When Zn<sub>2</sub>BiBr (#166) is calculated with PBE, the single-crystal elastic constant C44 is 8.51 GPa.